Compound	System	Functional	Remark	Ground-state Si partial charge from intrinsic atomic orbitals [e]
SiO<sub>2</sub> on the {0001} faces of 4H-SiC	Si atom (bonded to 3 C at 1.86 to 1.88 Å and 1 Si at 2.18 Å; bonded to the added Si; 1.4 Å into the 4H-SiC from the interface at the C face (000-1) of 4H-SiC) at Si on C's site (charge 0; 0.4 Å into the 4H-SiC from the interface at the C face (000-1) of 4H-SiC) in a stack	HSE06	one small model of the interface	0.83
HfO<sub>2</sub>-on-SiO<sub>2</sub> dielectric stack on the (001) surface of silicon	Si atom (bonded to 2 O at 1.59 to 1.60 Å, 1 H at 1.65 Å and 1 Si at 2.30 Å; bonded to the added H; 0.2 Å into the Si from the Si/SiO2 interface at the channel's upper face) at interstitial H (charge +1; 0.9 Å into the Si from the Si/SiO2 interface at the channel's upper face) in a stack	HSE06	one small model of the interface	1.29
SiO<sub>2</sub>/Si(001) under 1.5% biaxial compressive strain	Si atom (bonded to 1 H at 1.52 Å and 4 O at 1.70 to 1.72 Å; bonded to the added H; 5.4 Å into the amorphous SiO2 from the interface) at interstitial H (charge -1; 5.1 Å into the amorphous SiO2 from the interface) in a stack	HSE06	one small model of the interface	1.57